DFT results

BiLa3Rb4S8 [R-3m, No. 166] / HSE06 hybrid DFT / calculated band gap 3.3 eV